Calculated properties

formula & space group & system & functional & remark & result & lab value \\
\hline
Na2ZnMnO4 & P-6m2 & - & DFT (PBE) & - & enthalpy of formation -1.3 eV/atom & - \\
cementite-type Pd$_3$P & - & -0.8% uniaxial strain along [010] & DFT (PBEsol) & - & calculated band gap E$_g$ 0.0 eV & unstrained Pd3P (Fe3C type, oP16, Pnma): band gap 0 eV (a metal, no gap) \\
Hf1 O2 Pb1 S1 & P4/mmm, #123 & at 5 GPa & DFT (PBE) & - & volume per atom 17 Å3/atom & - \\
In2Ga2Se3Te & P3m1 & - & DFT (LDA) & doubtful: it includes the strain energy of another functional's geometry & enthalpy of formation -0.4 eV/atom & - \\